Calculated properties

When the reaction Ru(CH2CHCHCH2)(PhEt)(g) + 32/3 O3(g) → Ru(s) + 12 CO2(g) + 8 H2O(g) (PhEt: ethylbenzene) is calculated with optB88-vdW//rev-vdW-DF2 (remark: this method missed its lab check, putting depositions too far uphill), the ΔE$_{elec}$ of reaction is -81.43 eV, the Δ$_r$G at 200 °C, p$_i$ = 1 bar for every gas is -86.53 eV, the Δ$_r$G at 300 °C, p$_i$ = 1 bar for every gas is -87.68 eV and the Δ$_r$G at 400 °C, p$_i$ = 1 bar for every gas is -88.82 eV.